DFT (r2SCAN) predicts that Fe3Zn in Fm-3m has a volume of 12.1 Å³/atom.